First-principles data

Formula & Space group & Case & Functional & Remark & γ_surf [J/m^2] \\
\hline
ZrTiNbN₃ & C2/c, no. 15 & (0 1 0) facet, 4.7 Å film & HSE06 & doubtful: it includes the strain energy of another functional's geometry & 2.6 \\
PdAg₄Sn & C2/m, no. 12 & (1 1 0) facet, 7.6 Å film & SevenNet-0 (machine-learned potential) & - & 0.8 \\
Fe5Co4Ni & P4/m & (101) surface, 10.3 Å film & HSE06 & doubtful: it includes the strain energy of another functional's geometry & 2.6 \\
Cu₃In & P6₃/mmc, no. 194 & (0001) facet, 8.6 Å film & MS-PBEl & doubtful: it includes the strain energy of another functional's geometry & 1.1 \\
CaAuIn & Pnma, no. 62 & (1 0 0) facet, 3.6 Å film & PBEsol & - & 0.9 \\
CsKS & P4/nmm, no. 129 & (1 0 0) facet, 12.6 Å film & PET-MAD-S 1.6+D3(BJ) (machine-learned potential) & - & 0.4 \\
Ti₂Pt₂Pd & P4/mbm, no. 127 & (1 0 0) facet, 3.6 Å film & EAM (force field) & - & 2.0 \\
MnIr₄ & I4/m, no. 87 & (0 0 1) facet, 5.7 Å film & r²SCAN & not the ground state & 2.9 \\
rocksalt yttrium monoantimonide & Fm3̄m, no. 225 & (0 0 1) facet, 12.2 Å film & r2SCAN+rVV10 & - & 0.7 \\
CaIr₂Sn₂ & P4/nmm, no. 129 & (1 1 0) facet, 6.5 Å film & HSE06 & doubtful: it includes the strain energy of another functional's geometry & 1.2 \\
Ta₂W & Cmcm, no. 63 & (0 0 1) facet, 9.2 Å film & r²SCAN & - & 2.8 \\
Sc₆As₂S & C2/m, no. 12 & (0 1 0) facet, 7.4 Å film & BEEF-vdW & doubtful: it includes the strain energy of another functional's geometry & 1.3 \\
BaAu5 & P6/mmm & (10-10) surface, 8.0 Å film & SevenNet-l3i5 (machine-learned potential) & - & 0.6 \\
MoCoGa & I4mm, no. 107 & (1 0 0) facet, 11.0 Å film & PBEsol & - & 2.9 \\
Sr₆S₅Se & C2/m, no. 12 & (0 1 0) facet, 12.7 Å film & r2SCAN+rVV10 & - & 1.1 \\
CaAg₂Ga₂ & P4/nmm, no. 129 & (1 0 0) facet, 6.4 Å film & HSE06 & doubtful: it includes the strain energy of another functional's geometry & 0.9 \\
Mg4Pd5Au & P4/mmm & (110) surface, 4.5 Å film & PET-MAD-S 1.6 (machine-learned potential) & - & 1.2 \\
Hf₂PSe & R3m, no. 160 & (112̄0) facet, 5.4 Å film & PET-MAD-S 1.6 (machine-learned potential) & - & 1.4 \\
Ti₄CuAl₃ & R3m, no. 160 & (112̄0) facet, 5.7 Å film & r²SCAN & doubtful: the cells may differ in a second way, such as a distortion that only some of them made, so their differences needn't come from the stated change & 1.5 \\
PdCu & R3̄m, no. 166 & (101̄0) facet, 9.3 Å film & r²SCAN & - & 1.8 \\
Mg₂Ga & P6̄2m, no. 189 & (101̄0) facet, 13.4 Å film & r2SCAN+SOC & doubtful: it includes the strain energy of another functional's geometry & 0.8 \\
LaCo₂Ga₅ & Immm, no. 71 & (1 0 0) facet, 6.0 Å film & LDA & doubtful: it includes the strain energy of another functional's geometry & 1.5 \\
ZrTiN & C2/m, no. 12 & (0 0 1) facet, 9.9 Å film & PET-OMat-S (machine-learned potential) & - & 1.6 \\
YZn₂Ge₂ & Cmcm, no. 63 & (0 0 1) facet, 7.9 Å film & HSE06 & doubtful: it includes the strain energy of another functional's geometry & 1.1 \\